Calculated properties

* amorphous InGaZnO4 (cooled at 3 K/ps), In atom (neighbours O at 2.01, 2.03, 2.17 and 2.54 Å; H at 1.82 Å; nearest metal Ga at 2.97 Å; 1.62 Å from the defect) at an O vacancy holding one H (charge 0; as H on metal; the missing O was bonded to 2 In, 1 Ga and 1 Zn; nearest metals In at 1.6 Å, Ga at 2.3 Å, Zn at 2.3 Å, In at 2.4 Å and Ga at 3.4 Å): HSE06 on r²SCAN geometries (remark: a learned potential made the glass; it may ionize in a larger cell; this form is never the stable one in HSE06) local s spin magnetization inside the PAW sphere -0.002 electrons, p-orbital spin population in the atom's PAW sphere 0.001 electrons, d-orbital spin population in the atom's PAW sphere 0.008 electrons